First-principles data

Q: What does DFT-HSE06 give for K₂I₂BrCl (space group P1)?
A: The ω_max(Γ) of the simulation cell is 197.5 1/cm.

Task: estimate the DFT-r2SCAN result for LaAg₃AuIn (space group R3m).
Answer: ω_max(Γ) of the simulation cell 209.9 1/cm

Q: What does SevenNet-0 (machine-learned potential) give for In₂AlN₃ (space group Pm)?
A: The ω_max(Γ) of the simulation cell is 643.2 1/cm.

Q: What does rVV10 give for ZnAt₂ (space group P3̄m1)?
A: The ω_max(Γ) of the simulation cell is 134.4 1/cm.

Task: estimate the DFT-r2SCAN result for normal spinel magnesium orthotitanate.
Answer: ω_max(Γ) of the simulation cell 782.0 1/cm

Task: estimate the DFT-r2SCAN result for K2LiScI3Br3 (space group Cm).
Answer: ω_max(Γ) of the simulation cell 252.4 1/cm and E_mix (ref. K₂LiScBr₆ and K₂LiScI₆, both I4/m) 1.002 meV atom⁻¹

Task: estimate the DFT-r2SCAN result for CaMgSi₂Ge (space group Pm).
Answer: ω_max(Γ) of the simulation cell 399.2 1/cm and E_mix (ref. CaMgSi₃ and CaMgGe₃, both Pmn21) 11.85 meV atom⁻¹

Q: What does DFT-HSE06 give for BaSeI (space group C2/m)?
A: The ω_max(Γ) of the simulation cell is 283.1 1/cm.

Task: estimate the DFT-PBEsol result for In₂Ga₂AsP₂Sb (space group P2).
Answer: ω_max(Γ) of the simulation cell 310.1 1/cm and E_mix (ref. In₂Ga₂P₃Sb and In₂Ga₂As₃Sb, both Cmm2) 2.546 meV atom⁻¹

Q: What does MACE-MPA-0 (machine-learned potential) give for HfPt₅ (space group P2/m)?
A: The ω_max(Γ) of the simulation cell is 171.8 1/cm.

Task: estimate the PET-MAD-S 1.6 (machine-learned potential) result for ZrTi2C (space group C2/m).
Answer: ω_max(Γ) of the simulation cell 650.0 1/cm

Task: estimate the SevenNet-l3i5 (machine-learned potential) result for LuRu2GeSi (space group Fmm2).
Answer: ω_max(Γ) of the simulation cell 367.3 1/cm

Q: What does PET-OMAD-S (machine-learned potential) give for Nb3Mo (space group C2/m)?
A: The ω_max(Γ) of the simulation cell is 232.4 1/cm.

Q: What does SevenNet-l3i5 (machine-learned potential) give for NiPdAu₂Sn₈ (space group I4/mmm)?
A: The ω_max(Γ) of the simulation cell is 109.8 1/cm and the E_mix (ref. PdAuSn₄ and NiAuSn₄, both P4/mmm) is -0.440 meV atom⁻¹.

Q: What does EAM (force field) give for Ta₃TiCo₂ (space group Fmm2)?
A: The ω_max(Γ) of the simulation cell is 320.6 1/cm and the E_mix (ref. Ta₂Co and Ti₂Co, both I4/mcm) is 55.07 meV atom⁻¹.

Q: What does DFT (LDA) give for ordered Mg₀.₅Cd₀.₅Se (space group I4₁/amd)?
A: The ω_max(Γ) of the simulation cell is 225.4 1/cm.

Q: What does DFT-HSE06 give for GaWO₄F (space group P4/nmm)?
A: The ω_max(Γ) of the simulation cell is 1059 1/cm.

Q: What does PET-MAD-S 1.6 (machine-learned potential) give for Cs₄H₄S₂TeSe (space group Cm)?
A: The ω_max(Γ) of the simulation cell is 2633 1/cm and the E_mix (ref. Cs₂H₂SSe and Cs₂H₂STe, both Pm) is 1.289 meV atom⁻¹.

Task: estimate the DFT-PBEsol result for NaLiSrSe₂ (space group P3m1).
Answer: ω_max(Γ) of the simulation cell 302.9 1/cm and E_mix (ref. Li₂SrSe₂ and Na₂SrSe₂, both P3̄m1) 29.87 meV atom⁻¹

Task: estimate the DFT-PBEsol result for Zr2Pt2PbSn (space group R3m).
Answer: ω_max(Γ) of the simulation cell 215.9 1/cm

Q: What does DFT-r2SCAN give for K₄SiCN₄ (space group C2/m)?
A: The ω_max(Γ) of the simulation cell is 1965 1/cm.

Q: What does DFT-r2SCAN give for ordered HgSe₀.₂₅S₀.₇₅ (space group P4̄3m)?
A: The ω_max(Γ) of the simulation cell is 257.7 1/cm and the E_mix (ref. HgSe and HgS, both F4̄3m) is 3.802 meV atom⁻¹.

Task: estimate the DFT-HSE06 result for Y₂AlGaO₄S₂ (space group I4mm).
Answer: ω_max(Γ) of the simulation cell 691.1 1/cm and E_mix (ref. YAlO₂S and YGaO₂S, both P4mm) 1.260 meV atom⁻¹

Q: What does HISS give for pyrite-type germania?
A: The ω_max(Γ) of the simulation cell is 768.7 1/cm.